crystal; space group; system; theory; result
tetragonal Ba2ZnN2; I4/mmm, No. 139; Ba_i⁰ defect, 25 atoms/cell; r²SCAN; maximum change in position of a host atom 0.634 Å
tetragonal BeAg2SiTe4; I-4, No. 82; -; HSE; "threshold energy for strong absorption (10 per micrometer) 2.480 eV; power reflection coefficient at 589 nm 28.09 %; refractive index n (λ = 589 nm) 3.255; k (589 nm) 0.029; refractive index n (λ = 193 nm) 1.981; k (193 nm) 2.129"
monoclinic SrIrCuO5; C2/c, No. 15; (110) surface plane, d_slab = 10.1 Å; r²SCAN; "N(E) within ~0.2 eV of E_F 0.251 states/eV per atom; spin polarisation in the vicinity of the Fermi level -17.49 %; maximum site-projected spin moment 1.046 Bohr magnetons"
tetragonal Ba2La4Sb3O2; I4/mmm, No. 139; (101) surface plane, d_slab = 9.7 Å; WC; calculated energy gap 0.00 eV
triclinic Y2C3N6; P-1, No. 2; Ir_Y defect, 1 out of 6; r²SCAN; "a-axis lattice constant 3.660 Å; unit-cell parameter b 5.188 Å; lattice parameter c 7.498 Å; per-atom volume change ΔV/V_0 -2.681 %"
tetragonal MnFeAl2; I-4m2, No. 119; (100) surface plane, d_slab = 7.2 Å; r²SCAN; work function Φ 4.39 eV
monoclinic SrGeP2O8; C2/m, No. 12; Pb_Ge defect, 1 out of 4; SevenNet-0 (machine-learned potential); substitutional energy 2.70 eV
Ba3LaTi4O12; P4/mmm; -; HISS; N(E) within ~0.4 eV of E_F 0.170 states/eV per atom